* tetragonal LaNiRuGe2 (space group No. 119), neutral germanium on the nickel site (Ge_{Ni}), 25-atom cell, from the pure elements: PET-OMat-S (machine-learned potential) E_f 1.47 eV
* tetragonal AgAlSiTe4 (space group No. 82): MACE-MPA-0 (machine-learned potential) elastic constant C44 20.40 GPa, Poisson's ratio (Hill) 0.284, aggregate compressional wave velocity VP 3.066 km s⁻¹, transverse elastic wave velocity in the polycrystal 1.685 km s⁻¹, θD from elastic constants 176.0 K